crystal, symmetry, system, theory, remark, result
N dangling bond (backed by two Si) with added OH near the interface of Si4O5N2 on Si(001), -, 4.5 Å into the a-Si4O5N2 from interface 2, r2SCAN, "one site in one model; the site was built around H, so may be tight; a lower structure may be missing; not checked against measurements", "OH dissociation energy to the free OH radical, Fermi level at the valence-band edge of silicon 2.17 eV; E_bind (gas-phase OH radical reference, >0 = bound), E_F at midgap of Si 1.79 eV; energy to remove the bound OH as a free radical, with E_F at the CBM of Si 1.42 eV"
glassy GeSe2, -, "one triplet O2 molecule, lowest-energy site in one cell, centered 3.42 Å from the nearest atom of the pristine glass, shortest contact O–Se 3.30 Å", rev-vdW-DF2 on r2SCAN+rVV10 geometries, not checked against measurements; a learned potential made the glass; the search can miss sites where the gas takes an electron or reacts, "E_sol (vs. free gas, < 0 if bound) -0.26 eV"
amorphous In-Ga-Zn-O (In:Ga:Zn = 2:1:2), -, "O atom (bonded to 2 In and 1 Ga; 3.59 Å from the defect) at interstitial H (charge -1; as a hydroxyl; nearest metals Ga at 2.3 Å, Ga at 2.5 Å, Ga at 2.6 Å, Zn at 2.6 Å and In at 2.6 Å)", r2SCAN, "such values missed their lab check; a learned potential made the glass; metals trap two of the electrons, and in HSE06 such forms are almost never as stable as charge +1; includes a lasting rearrangement of the glass", C_Q(¹⁷O) 6.01 MHz; η_Q 0.18
fourth transition state in the aqueous cleavage of the Si-O bond of Si(NH2)2(OH)-OSiH3 (a cluster model of silicon oxynitride) by HO2⁻ (keeping its O-O bond), -, "3 further explicit waters, etchant at 1 mol/L, associative path; at this point: Si-O breaks", ωB97M-V/SMD//B3LYP-D4, -, Wiberg index of the scissile Si–O bond to the leaving group 0.15; IAO partial charge of the central Si 1.77 e; net atomic charge of the leaving O from IAO population analysis -1.07 e
"SiHMe3 adsorbed on fluorinated rutile TiO2(110), with 5.2 terminal F and 5.2 bridging F per nm²", -, "not dissociated, surface concentration 0.87E14 cm-2", RPBE-D3//r2SCAN+rVV10, "not checked against measurements; depends on the slab's thickness; the surface is metastable, as it has a lower form; at best metastable, as a reacted form is lower in r2SCAN+rVV10", "electronic adsorption energy ΔE_ads, exothermic negative -0.36 eV"
In-Ga-O in the amorphous phase (In:Ga at. ratio 2:1), -, "O atom (bonded to 2 In and 2 Ga; to 3 In and 1 Ga without the defect; 2.03 Å from the defect) at an O vacancy (charge +2; the missing O was bonded to 2 In and 1 Ga; nearest metals Ga at 2.0 Å, In at 2.2 Å, In at 2.6 Å, In at 3.0 Å and Ga at 3.4 Å)", LAK on r2SCAN geometries, such values missed their lab check; a learned potential made the glass, C_Q(¹⁷O) 2.60 MHz
SiMe3(NHSiMe3) adsorbed on bare monoclinic HfO2(001), -, "not dissociated, surface concentration 0.95E14 cm-2", HSE06-D3//r2SCAN+rVV10, "not checked against measurements; the surface is metastable, as it has a lower form; at best metastable, as a reacted form is lower in r2SCAN+rVV10; a bond of the surface opens", "electronic adsorption energy ΔE_ads, exothermic negative -1.82 eV"
surface step ZrBr2* + H* → ZrBr* + HBr* on the Al-terminated (110) surface of D0_23 ZrAl3, -, -, rev-vdW-DF2, -, "stretched Zr-Br bond length in the TS geometry (bond breaking) 4.26 Å; bromine-hydrogen distance in the activated complex (bond being formed) 1.48 Å; imaginary frequency of the transition state (magnitude, rigid slab) 15 cm⁻¹; net Bader charge of the adsorbate at the transition state 0.38 e; ZPE(TS) − ZPE(reactant state) -0.01 eV"
F-43m InAs with [Hg_In] = 1.1×10²¹ cm⁻³ (6.25% of In sites), -, "regular array of uncharged dopant atoms, r2SCAN+rVV10-optimized cell of the undoped host, spin-orbit effects omitted", HSE06 on r2SCAN geometries, not checked against measurements, hole Fermi energy (E_v − E_F) with the acceptors replaced by host atoms and their holes compensated by jellium 0.299 eV
MnCl2(10-14), -, "reaction Mn(OH)* + Cl* + H2O(g) → Mn(OH)2* + HCl(g) at a top Mn atom (originally bonded to 5 Cl), 1.58 nm² surface cell", HSE06-D3(BJ)//r2SCAN+rVV10, not checked against measurements, ΔE_uptake of the ligand 0.61 eV
amorphous In-Ga-Zn oxide (In:Ga:Zn = 2:1:1), -, "O atom (bonded to 3 In and 1 Zn; 3.07 Å from the defect) at an O vacancy holding two H (charge 0; as two H on metals; the missing O was bonded to 3 In; nearest metals In at 1.9 Å, In at 2.1 Å, In at 2.3 Å, In at 3.1 Å and Ga at 3.4 Å)", r2SCAN, such values missed their lab check; a learned potential made the glass, C_Q(¹⁷O) -1.69 MHz; η_Q 0.76
"CoCl2* + H* -> CoCl* + HCl* on Co/Si-terminated CoSi(100), H precoverage 15.4 per nm²", -, surface cell area 1.17 nm², harmonic transition-state theory on RPBE//rev-vdW-DF2, "no saddle, and the path may rise further", log10 of the forward rate constant in site⁻¹ s⁻¹ at 200 °C and unit coverages 2.4; log10 of the forward rate constant in site⁻¹ s⁻¹ at 300 °C and unit coverages 4.4; log10 of the forward rate constant in site⁻¹ s⁻¹ at 400 °C and unit coverages 5.8
Ca solute atom at the [001] symmetric tilt Σ5 (310) grain boundary in face-centred cubic Cu, -, A = 0.81 nm² per solute, r2SCAN, only its sign was checked against measurements, "ΔW_sep per solute atom (Rice-Wang), solute at the most stable site of either fracture surface, negative for embrittlement -0.96 eV; Δ(2γ_int), solute at its most stable site on either fracture surface -0.19 J/m2"
SiCl3 adsorbed on Ni-terminated δ-Ni2Si(100) (axes b < a < c) precovered with 5.7 SiCl per nm², -, 1.05 nm² cell, RPBE//rev-vdW-DF2, "the same calculation in rev-vdW-DF2 missed its lab check on clean surfaces; the layer rearranges into a higher form than its reference, and a lower one may exist", "ΔE_form with HCl, SiH4 and H2 gases as the energy reference -0.95 eV; adsorption energy difference from the bare surface (positive if weaker) 1.86 eV"
a-In-Ga-Zn-O (In:Ga:Zn = 1:2:1) containing an O_i defect, -, "at a site where it rests at charge 0 as a peroxide ion, with O bonded to Ga at 1.93 Å, Zn at 1.99 Å, and O bonded to Ga at 1.84 Å", HSE06 (relaxed in HSE06), "a learned potential made the glass; not checked against measurements, and a related check on crystals missed; one site in one model", correlation energy U including structural relaxation -0.70 eV
an O vacancy near the interface of amorphous HfO2 on amorphous SiO2, -, 0.8 Å into the amorphous SiO2 from interface 1, HISS, one site in one model; a metastable level in HSE06; the same calculation in HSE06 missed its lab check, thermodynamic charge-state transition energy (+1/0) measured from the valence band top of amorphous HfO2 2.05 eV
Nb-for-Hf substitution in the TiN(001)/a-HfO2/TiN(001) stack (excess O: 5.2 nm⁻²), -, "N = 8.6×10¹³ cm⁻², 2.6 Å from the electrode's outermost plane at interface 1, site with 1 N and 7 O bonds", HSE06, one site in one model, number of electrons transferred from the defect to the electrode (Bader) 0.33; Bader charge of the Nb atom 2.89 e
"Ge(111), with one H on each top Ge atom", -, "etch step (*Ge)GeH(OH)2 + H2O(g) → *GeH + GeH(OH)3(g) (H2O breaking the last Ge-Ge back bond), 1.25 nm² cell", r2SCAN+rVV10, so low a frequency is only rough, lower bound on the imaginary frequency of the transition state 120 cm⁻¹
ruthenium, P6_3/mmc, "brittle cleavage along a (0001) sheet of Ta solutes occupying Ru lattice sites, 7.9 Ta atoms/nm² (1 per 2 primitive in-plane cells), charge-neutral supercell, cleavage plane between atomic layers 2.13 Å apart, Ta in the crystal prior to cleavage", r2SCAN, -, Bader charge on Ta 1.16 e; closest Ta-Ru contact 2.684 Å; elongation along the sheet normal 0.17 Å
amorphous In-Zn oxide (In:Zn = 1:3), -, "Zn atom (neighbours O at 1.94, 1.96 and 2.00 Å; H at 1.62 Å; nearest metal Zn at 3.11 Å; 1.62 Å from the defect) at interstitial H (charge -1; as H on metal; nearest metals Zn at 1.6 Å, Zn at 1.9 Å, In at 2.2 Å, Zn at 3.0 Å and Zn at 3.1 Å)", HSE06 on r2SCAN geometries, such values missed their lab check; a learned potential made the glass; usually not the lowest form at this charge, ⁶⁷Zn C_Q -7.6 MHz; η_Q 0.83
(0001)-oriented wurtzite Al0.67Sc0.33N sandwiched between bottom Mo(110) and top Al(111) in short circuit, -, "8 cation planes thick, ordered alloy with zigzag chains of the rarer cation, bcc Mo and fcc Al strained to fit the film, abrupt single-domain model, polarized toward the top interface", r2SCAN+rVV10, not checked against measurements, out-of-plane polarization at the film center normalized to the bulk value 101 %
In-Zn-O in the amorphous phase (In:Zn at. ratio 1:2), -, "O atom (bonded to 1 In and 3 Zn; 3.44 Å from the defect) at an O vacancy (charge +2; the missing O was bonded to 2 In and 2 Zn; nearest metals Zn at 2.3 Å, Zn at 2.3 Å, In at 2.7 Å, In at 3.0 Å and Zn at 3.0 Å)", LAK on r2SCAN geometries, such values missed their lab check; a learned potential made the glass, C_Q(¹⁷O) -2.00 MHz
H_i near the interface of In0.5Ga0.5P grown pseudomorphically on GaAs(001), -, "site 4.2 Å into the GaAs layer from interface 1, +1 charge state bonded to 1 As + 1 Ga, -1 charge state bonded to 1 Ga", HSE06, one site in one model, "total spin moment in charge state 0 1 μB; d_min of the H atom (bond to Ga, q = 0) 1.675 Å; net atomic charge on the H atom from IAO population analysis, charge state 0 -0.07 e; Hirshfeld spin population of the most spin-polarized atom, As, charge state 0 0.33 μB"
ferroelectric Pca2_1 HfO2(001) film sandwiched between W(110) electrodes under short-circuit conditions, -, "8 cation planes thick, bcc W strained to fit the film, abrupt single-domain model, polarization counted from cubic fluorite, with 1/2 H added for each outermost cation at its top interface, at the bottom electrode", PBEsol on r2SCAN+rVV10 geometries, the same calculation in r2SCAN+rVV10 missed its lab check; includes any change in the interface's bonding, electron barrier with polarization pointing away from the electrode minus that with it pointing toward the electrode -0.43 eV
CH3OH adsorbed on η2-CuAl(001) terminated by Al and Cu (axes b < c < a), -, -, rev-vdW-DF2, -, change in zero-point vibrational energy (ZPVE) upon adsorption 0.04 eV; net Bader charge of the adsorbate -0.15 e; adsorption-induced work function change at a coverage of one adsorbate per 1.23 nm² -0.53 eV; harmonic ν_max of the adsorbate 3233 cm⁻¹
nickel disilicide, Fm-3m, In diffusing interstitially, r2SCAN, -, "Bader charge of In in the lowest-energy configuration 0.59 e; In magnetic moment in the lowest-energy configuration 0 μB; defect-induced volume change upon relaxation, lowest-energy state 27.9 Å^3; closest In-Ni contact in the lowest-energy structure 2.52 Å; closest In-Si contact in the lowest-energy structure 2.73 Å"
Ga-Zn-O in the amorphous phase (Ga:Zn at. ratio 1:2), -, "Zn atom (bonded to 4 O; 2.56 Å from the defect) at an O vacancy (charge +2; the missing O was bonded to 1 Ga and 2 Zn; nearest metals Zn at 2.3 Å, Zn at 2.6 Å, Ga at 2.9 Å, Zn at 3.1 Å and Zn at 3.1 Å)", r2SCAN, "not checked against measurements; a learned potential made the glass; without the cell's charged background, about 0.2 eV higher per unit of positive charge; with the core hole its sign may differ", "Zn 1s binding energy shift in the initial-state approximation, relative to the Zn mean in the pristine film 0.42 eV; change in the atom's initial-state Zn 1s binding energy on introducing the defect 0.35 eV"
bare Ir(111) surface, -, "ordered monolayer of the alkyne C20H38 (R-C≡CH → RCC* + ½ H2, R = octadecyl), 4.49 × 10¹⁴ molecules/cm², 2 per cell", rev-vdW-DF2, -, number of tail bonds in the gauche conformation 0 per cell; ⟨N_bonds⟩ (molecule–surface) 4.5 per molecule; average distance from the adsorbate's C to the surface Ir atoms it is bonded to 2.12 Å
CCHC(CC)CC adsorbate on the Al/Ru-terminated RuAl(110) facet, -, -, rev-vdW-DF2, -, net Bader charge of the adsorbate -3.03 e; adsorption-induced work function change at a coverage of one adsorbate per 1.01 nm² -0.01 eV; harmonic ν_max of the adsorbate 3051 cm⁻¹
amorphous In-Ga-Zn-O (In:Ga:Zn = 3:2:1), -, "O atom (neighbours Ga at 1.84 Å (which has 4 O), Zn at 2.14 Å (6 O), In at 2.27 Å (5 O), In at 2.31 Å (6 O); 3.29 Å from the defect) at an O vacancy (charge +2; the missing O was bonded to 2 In, 1 Ga and 1 Zn; nearest metals Zn at 2.5 Å, In at 2.8 Å, Ga at 2.8 Å, In at 3.3 Å and In at 3.5 Å)", r2SCAN with half a core hole, such values missed their lab check; a learned potential made the glass; includes a lasting rearrangement of the glass, defect-induced shift of the same atom's O K-edge onset 0.04 eV; O K-edge absorption centroid shift relative to the same atom without the defect 0.08 eV
IGZO, P2/m, "N substituting for O complexed with H at an interstitial site, ordered cation arrangement, at the O site with 2 Ga and 2 Zn nearest neighbours, mean distance 2.03 Å, net magnetization 1 μB in charge state +1 and 0 μB in charge state 0, metastable structure in charge state +1", DD-r2SCAN, one charge is never the lowest (negative U); the pair isn't bound at some charges, transition level ε(+/0) measured from the VBM 1.02 eV; transition level ε(+/0) measured down from the CBM 3.06 eV
gas-phase protolysis Pt(acac)2 + (CH3)2NNH2 → Pt(CH3N(CH3)NH)(acac) + Hacac, -, "Hacac: acetylacetone (enol), acac: acetylacetonate", transition-state theory with Eckart tunneling on ωB97M-V//ωB97X-D3(BJ), "this method missed its lab check on rates; part of the path wasn't followed, so the barrier may be higher", decadic logarithm of the reaction rate constant in cm³ per molecule per second at 100 °C in the high-pressure limit -28.0; decadic logarithm of the reaction rate constant in cm³ per molecule per second at 200 °C in the high-pressure limit -25.3; decadic logarithm of the reaction rate constant in cm³ per molecule per second at 300 °C in the high-pressure limit -23.5; decadic logarithm of the reaction rate constant in cm³ per molecule per second at 400 °C in the high-pressure limit -22.3